At the DFT (LDA) level, RhRuMnGe in #216 ((001) in-plane biaxial strain of -3%) shows a μ_orb of the most magnetic element of 0.044 Bohr magnetons and an avg. in-plane stress (+ = tension) of -6.507 GPa.
At the DFT (r2SCAN) level, Mn3Ge in #194 (remark: doubtful) shows a μ_orb of the most magnetic element of 0.002 Bohr magnetons.
According to DFT (LDA), TiMnRh2 in P4/mmm (remark: not the ground state; doubtful: it relaxed to a cell whose proportions differ from the given one's by over 8%) has a μ_orb of the most magnetic element of 0.041 Bohr magnetons.
According to DFT (r2SCAN), CoIrOs4Si2 in #115 (constrained to the Mo4IrCoSi2 lattice) (remark: doubtful) has a μ_orb of the most magnetic element of 0.045 Bohr magnetons.
At the DFT (r2SCAN) level, PdPt2Fe in #47 shows a μ_orb of the most magnetic element of 0.076 Bohr magnetons, a Poisson's ratio νH in the Hill approximation of 0.361, a longitudinal sound velocity vl (polycrystalline) of 4.451 km/s, a vt (polycrystal) of 2.074 km/s and a ΘD (elastic) of 284.7 K.
At the DFT (LDA) level, VCo in #221 shows a μ_orb of the most magnetic element of 0.038 Bohr magnetons.
According to DFT-PBEsol, quaternary Heusler CoFeCrGe in #216 ((001) in-plane biaxial strain of +1.6%) has a μ_orb of the most magnetic element of -0.006 Bohr magnetons, an elastic strain energy of 2.337 meV/atom and an avg. in-plane stress (+ = tension) of 1.948 GPa.
According to DFT (LDA), Cu3Co in #65 has a μ_orb of the most magnetic element of 0.086 Bohr magnetons, a Poisson's ratio νH in the Hill approximation of 0.330, a longitudinal sound velocity vl (polycrystalline) of 5.656 km/s, a vt (polycrystal) of 2.848 km/s and a ΘD (elastic) of 432.3 K.
According to DFT (r2SCAN), Ir6CrTi in #123 (remark: doubtful) has a μ_orb of the most magnetic element of 0.018 Bohr magnetons.
According to DFT-PBEsol, FePd2Ni in #123 (under biaxial strain of +2% in the (001) plane, other dimensions fixed) has a μ_orb of the most magnetic element of 0.073 Bohr magnetons, an elastic strain energy of 13.22 meV/atom and an avg. in-plane stress (+ = tension) of 7.886 GPa.
At the DFT (LDA) level, Fe3Ta2Hf in #123 shows a μ_orb of the most magnetic element of 0.024 Bohr magnetons, a Poisson's ratio νH in the Hill approximation of 0.361, a longitudinal sound velocity vl (polycrystalline) of 4.824 km/s, a vt (polycrystal) of 2.250 km/s and a ΘD (elastic) of 314.6 K.
According to DFT-PBEsol, CoPd2Mn in #139 has a μ_orb of the most magnetic element of 0.009 Bohr magnetons.
At the WC level, MnPtNi2 in P4/mmm shows a μ_orb of the most magnetic element of 0.077 Bohr magnetons.
According to DFT (LDA), Ni ((110) in-plane biaxial strain of +1.5%) has a μ_orb of the most magnetic element of 0.047 Bohr magnetons, an elastic strain energy of 6.330 meV/atom and an avg. in-plane stress (+ = tension) of 6.893 GPa.
According to DFT-PBEsol, MnLaSiN in #129 has a μ_orb of the most magnetic element of 0.025 Bohr magnetons, a Poisson's ratio νH in the Hill approximation of 0.311, a longitudinal sound velocity vl (polycrystalline) of 6.059 km/s, a vt (polycrystal) of 3.175 km/s and a ΘD (elastic) of 426.6 K.
According to rVV10, GaNi2Fe in #123 has a μ_orb of the most magnetic element of 0.088 Bohr magnetons.